Computed values

Cu2SrGe2 [I4/mmm, no. 139] by PBE+D3(BJ) (remark: doubtful: it includes the strain energy of another functional's geometry) => formation energy -0.38 eV per atom
Nb2N3 [P-3m1, no. 164] by PET-MAD-S 1.6 (machine-learned potential) => formation energy -0.93 eV per atom
cadmoselite (cadmium(II) selenide) by BLYP+D3(BJ) => formation energy -0.57 eV per atom [experiment: formation enthalpy = -143.1 kJ/mol (α, 298 K)]
Ga3N2As [I-4m2] by PET-OMat-S (machine-learned potential) => formation energy -0.20 eV per atom
SeS (selenium monosulfide) [C2, no. 5] by PBE+D3(BJ) => formation energy -0.01 eV per atom
ZrHfCl6 [P-31m] by rev-vdW-DF2 => formation energy -1.90 eV per atom
AlNiMnSi [F-43m, no. 216] by DFT (PBEsol) (remark: doubtful: it includes the strain energy of another functional's geometry) => formation energy -0.45 eV per atom
MoWGeSi3 [Amm2, no. 38] by PET-OMAD-S (machine-learned potential) => formation energy -0.41 eV per atom
tetragonal strontium acetylide by PET-MAD-S 1.6 (machine-learned potential) => formation energy -0.20 eV per atom [experiment: formation enthalpy = -18 kcal/mol (298 K)]
mixed-valence perovskite AuCsI3 by r2SCAN meta-GGA (remark: doubtful: it includes the strain energy of another functional's geometry) => formation energy -0.98 eV per atom
Sr4Se3S [Pm-3m] by DFT (PBE) => formation energy -2.08 eV per atom
Sn2S3Se, two-dimensional crystal by r²SCAN+D3(BJ) => formation energy -0.49 eV per atom
W4S5SeTe2 [Cm, no. 8] by rev-vdW-DF2 => formation energy -0.63 eV per atom
hexagonal lanthanum sesquioxide [P-3m1, no. 164] by r2SCAN meta-GGA (remark: doubtful: it includes the strain energy of another functional's geometry) => formation energy -3.75 eV per atom [experiment: formation enthalpy = -1793 kJ/mol, or -3.717 eV/atom (A-type (hexagonal), 298.15 K, combustion calorimetry)]
Hf3Ge4Si2 [C222, no. 21] by DFT (PBEsol) => formation energy -0.55 eV per atom
HfGeO4 (hafnium germanate) [C2/m, no. 12] by MACE-MPA-0 (machine-learned potential) => formation energy -2.69 eV per atom